Calculated properties

Ag2S3Sc2Se (C2), -1% biaxial strain in the (001) plane
functional: DFT (r2SCAN)
cell length a: 12.94 Å
b lattice parameter: 5.803 Å
unit-cell edge length c: 5.903 Å
density ρ: 4.013 g/cm3
mean nearest-neighbour distance: 2.485 Å
shortest bond length from Se to its first coordination sphere: 2.563 Å

Cd2S2Te3Zn3 (Cm)
functional: DFT-PBEsol
shear sound speed (polycrystalline): 1.986 km s⁻¹
elastic-constant Debye temperature T_D: 222.6 K

C2InKO6 (R-3)
functional: HSE06+BSE
lowest direct exciton binding energy: 1.955 eV
photon energy of the first optically allowed exciton resonance: 5.157 eV
refractive index at 589 nm including excitonic effects: 1.746

Ni4Mn3Cu (Fmm2)
functional: r2SCAN+rVV10
density of states within about 0.4 eV of the Fermi energy: 0.567 states/eV per atom
spin polarization around the Fermi energy: -40.85 %
highest spin magnetic moment among all atomic sites: 3.751 μB

LaGaSi2 (P-3m1), on the lattice of LaAlSi2
functional: DFT-PBEsol
lowest zone-centre optic mode frequency (negative when imaginary): 58.86 cm-1

InS (R3m)
functional: r2SCANh
computed E_g: 1.8 eV
lab value: InS (orthorhombic, Pnnm): band gap = 2.07 eV (4.2 K)

Cu2GeS2Te (Imm2), -1% uniaxial strain along [010]
functional: DFT (r2SCAN)
lowest zone-centre optic mode frequency (negative when imaginary): 67.06 cm-1

Sc2SeSi (R-3m)
functional: hybrid DFT (HSE06)
remark: without LO-TO splitting
top zone-centre optical mode: 353 cm-1

AsB2N (P-4m2), at 2 GPa
functional: DFT (LDA)
lowest zone-centre optic mode frequency (negative when imaginary): 311.4 cm-1

In4NAs3 (R3m), -1.6% biaxial strain in the (0001) plane
functional: hybrid DFT (HSE06)
computed E_g: 0.0 eV

CdP2 (I4122)
functional: optB88-vdW
remark: doubtful: it includes the strain energy of another functional's geometry
E_form: -0.1 eV/atom

GaIn3Se2Te2 (R3m)
functional: HSE06+D3(BJ)
E_form: -0.4 eV/atom

KNaNb2O6 (Pm)
functional: DD-PBE0
computed E_g: 3.7 eV

AuCu2InSn8 (I4/mmm)
functional: DFT-PBEsol
mean atomic volume: 24 Å^3/atom

Ta (Pm-3n)
functional: DFT (r2SCAN)
density of states within about 0.2 eV of the Fermi energy: 0.769 states/eV per atom
Hill shear modulus: 69.22 GPa
Young's modulus E in the Hill approximation: 186.7 GPa
C11: 316.5 GPa
C12: 150.8 GPa
C44: 61.35 GPa
lab value: Ta (Im-3m): shear modulus = 68.9 GPa (fiber), Young's modulus = 186 GPa (bulk)

KSrSCl (R3m)
functional: PET-OMat-S (machine-learned potential)
E_form: -2.0 eV/atom

GeNi2Pd2Si (P4mm)
functional: MACE-MPA-0 (machine-learned potential)
lowest zone-centre optic mode frequency (negative when imaginary): 104.5 cm-1

CrFe2Rh (I4/mmm)
functional: DFT-PBEsol
remark: doubtful
cell length a: 3.607 Å
unit-cell edge length c: 7.261 Å
density ρ: 9.374 g/cm3
mean nearest-neighbour distance: 2.550 Å

Pt5Cd (C2/m)
functional: MACE-MPA-0 (machine-learned potential)
mean atomic volume: 16 Å^3/atom

BaRhSi3 (I4mm)
functional: DFT (r2SCAN)
mean atomic volume: 19 Å^3/atom

CdO4S (Cmcm)
functional: hybrid DFT (HSE06)
computed E_g: 5.3 eV

Mg3Zr2Ru (P4/mmm)
functional: TM
E_form: -0.2 eV/atom

AlS3Si (P-31m)
functional: rVV10
B_0: 41 GPa

ordered MgSe0.6Te0.4 (R3m)
functional: DFT (LDA)
effective mass of electrons: 0.18 m_0

Mg2HfPt3 (P4/mmm)
functional: DFT-PBEsol
lowest zone-centre optic mode frequency (negative when imaginary): 74.25 cm-1

V2Pd8NiRu (C2/m), +0.8% uniaxial strain along [010]
functional: WC
computed E_g: 0.0 eV

ZrNb3C3 (R3m), at 4.5 GPa
functional: DFT-PBEsol
lowest zone-centre optic mode frequency (negative when imaginary): 76.90 cm-1

chalcopyrite CuGaTe2, +1.5% uniaxial strain along [001]
functional: MVS
computed minimum direct band gap: 1.649 eV
lab value: unstrained CuGaTe2 (chalcopyrite, I-42d): band gap = 1.18 eV

Cu2LaNi3 (P6/mmm)
functional: HSEsol
lowest zone-centre optic mode frequency (negative when imaginary): 41.19 cm-1

Te2V (P-6m2), +2% biaxial strain in the (0001) plane, other dimensions held
functional: DFT (LDA)
magnetic moment: 0.3 μB/atom

InSr4Zn (P4/mmm), +1.2% uniaxial strain along [001]
functional: r2SCAN+SOC
mean atomic volume: 39 Å^3/atom

BaMg3O4 (Pm-3m)
functional: DFT (r2SCAN)
density ρ: 4.208 g/cm3
mean nearest-neighbour distance: 2.383 Å
cell length a: 4.765 Å
mean Mg–neighbor distance (6 nearest neighbors): 2.383 Å
mean Ba–neighbor distance (6 nearest neighbors): 2.383 Å